First-principles data

Ca1 Fe2 La1 O6 [R32], neutral point defect V_Fe, 40-atom cell by HSE06 hybrid DFT => total spin magnetic moment of the cell 28 μB, highest spin magnetic moment among all atomic sites 3.912 μB
Al10 Ge2 O19 [Cmc2_1], point defect N_O (site 15 of 15), 1 in 38 by DFT-LDA => total spin magnetic moment of the cell 1 μB, highest spin magnetic moment among all atomic sites 0.517 μB
Au1 Cl3 Fr1 [I4/mmm], point defect S_Cl (site 1 of 2), 1 in 24 by r2SCAN+D3(BJ)-ATM => total spin magnetic moment of the cell 1 μB, highest spin magnetic moment among all atomic sites 0.532 μB
LiB6C [Amm2], Be substituting for Li, 1 in 8 by HSE06 hybrid DFT (remark: doubtful) => total spin magnetic moment of the cell 0.500 μB, highest spin magnetic moment among all atomic sites 0.085 μB
As2 Ga5 In3 P6 [R3m], neutral point defect V_In (site 2 of 3), 48-atom cell by r2SCAN+rVV10 (remark: doubtful) => total spin magnetic moment of the cell 1 μB
Ba3 Cl2 Er2 O5 [I4/mmm], neutral point defect V_Ba (12-fold site), 24-atom cell by DFT (PBEsol) => total spin magnetic moment of the cell 14 μB, highest spin magnetic moment among all atomic sites 2.997 μB
As1 Cl1 Co2 O4 [P2_1/m], point defect Ge_As, 1 in 4 by DFT (PBEsol) => total spin magnetic moment of the cell 25 μB, highest spin magnetic moment among all atomic sites 2.519 μB
rhombohedral LaGaO3, point defect Ti_Ga, 25% Ti by r2SCAN meta-GGA => total spin magnetic moment of the cell 1 μB, highest spin magnetic moment among all atomic sites 0.673 μB
Mn3 Se2 Sn2 [R-3m], point defect Ge_Sn (12-fold site), 1 in 8 by HSE06 hybrid DFT => total spin magnetic moment of the cell 40.21 μB, highest spin magnetic moment among all atomic sites 3.532 μB
Ba3 Mg1 Nb1 O9 Ta1 [P3m1], neutral point defect V_Ba (site 1 of 3), 30-atom cell by DFT (PBEsol) => total spin magnetic moment of the cell 2 μB, highest spin magnetic moment among all atomic sites 0.248 μB
Ba2CuWO6 [I4/mmm], neutral Ba vacancy, 30-atom cell by r2SCAN+D3(BJ)-ATM (remark: doubtful: the moment doesn't fit the electron count, so bands are partly filled on this k-mesh) => total spin magnetic moment of the cell 4.625 μB, highest spin magnetic moment among all atomic sites 0.928 μB
F6 Ru1 Tl1 [R-3], point defect Ir_Ru, 1 in 4 by PBEsol+SOC (remark: doubtful: the moment doesn't fit the electron count, so bands are partly filled on this k-mesh) => total spin magnetic moment of the cell 10.04 μB, highest spin magnetic moment among all atomic sites 2.035 μB, max. abs. orbital moment on a single atom 0.261 μB
Zn2Cr3GaSe8 [R-3m], neutral Zn vacancy, 28-atom cell by r2SCAN meta-GGA (remark: not the ground state; doubtful: the moment doesn't fit the electron count, so bands are partly filled on this k-mesh) => total spin magnetic moment of the cell 16.43 μB, highest spin magnetic moment among all atomic sites 3.013 μB
chalcopyrite CuAlS2 [I-42d], point defect Te_Al, 1 in 8 by PBEsol+D3(BJ) (remark: doubtful) => total spin magnetic moment of the cell 0.291 μB, highest spin magnetic moment among all atomic sites 0.051 μB
L12 Fe3Pt [Pm-3m], point defect Si_Fe, 1 in 24 by r2SCAN meta-GGA (remark: doubtful) => total spin magnetic moment of the cell 68.48 μB
Hf2 O8 Si1 Ti1 [I-4m2], point defect Bi_Ti, 1 in 4 by r2SCAN meta-GGA => total spin magnetic moment of the cell 1 μB, highest spin magnetic moment among all atomic sites 0.331 μB
Cr5 Cs1 S8 [C2/m], point defect Cl_S (site 1 of 4), 1 in 16 by r2SCAN meta-GGA (remark: not the ground state) => total spin magnetic moment of the cell 31 μB, highest spin magnetic moment among all atomic sites 3.085 μB
antiperovskite Ba3SnO, point defect Cl_O, 1 in 8 by B3LYP => total spin magnetic moment of the cell 3 μB, highest spin magnetic moment among all atomic sites 0.026 μB
As1 H2 In1 O5 [P-1], point defect Zn_In, 1 in 4 by r2SCAN meta-GGA => total spin magnetic moment of the cell 1 μB, highest spin magnetic moment among all atomic sites 0.454 μB
Cu2 Hg1 S4 Si1 [Pmn2_1], point defect Nb_Si, 1 in 4 by r2SCAN+rVV10 => total spin magnetic moment of the cell 1 μB, highest spin magnetic moment among all atomic sites 0.514 μB
Ba3ZrFe2O9 [P-3m1], S substituting for O (next to 2 Fe), 11.1% S by r2SCAN meta-GGA (remark: doubtful: the moment doesn't fit the electron count, so bands are partly filled on this k-mesh) => total spin magnetic moment of the cell 8.215 μB, highest spin magnetic moment among all atomic sites 3.438 μB
Ge1 La2 Mg1 O6 [R-3], point defect Cu_Ge, 1 in 4 by mTASK => total spin magnetic moment of the cell 1 μB, highest spin magnetic moment among all atomic sites 0.511 μB
F3 Fe1 [I4_1/amd], point defect Mn_Fe, 1 in 8 by DFT-LDA => total spin magnetic moment of the cell 1 μB, highest spin magnetic moment among all atomic sites 4.193 μB
CaTi2O4-type MgCr2O4, neutral point defect V_O (next to 4 Cr), 42-atom cell by r2SCAN meta-GGA (remark: not the ground state) => total spin magnetic moment of the cell 36 μB, highest spin magnetic moment among all atomic sites 2.557 μB